[DFT (r2SCAN)] LuRuAl [Cmcm]: enthalpy of formation = -0.6 eV/atom
[DFT (r2SCAN)] monoclinic V-Ni-Cu-Zn compound V4Ni12Cu3Zn [P21/m, no. 11]: crystal density = 8.74 g cm⁻³, energy above the convex hull of competing phases = 24 meV atom⁻¹, cohesive energy (E_coh) = 4.55 eV/atom, D(EF) = 0.59 per eV per atom